Crystal & Symmetry & Functional & Reflectivity at 450 nm [%] & Reflectivity at 550 nm [%] & Reflectivity at 633 nm [%] & Reflectivity at 650 nm [%] \\
\hline
WRu2Be & Fm-3m & r²SCAN & 61 & 59 & 55 & 55 \\
Sc2CoSi3 & Cm & r²SCAN & 49 & 53 & 56 & 56 \\
Ca2CuAu7 & P-4m2 & r²SCAN & 44 & 51 & 56 & 57 \\
HfTiNb2C4 & P2/m & r²SCAN & 42 & 33 & 31 & 31 \\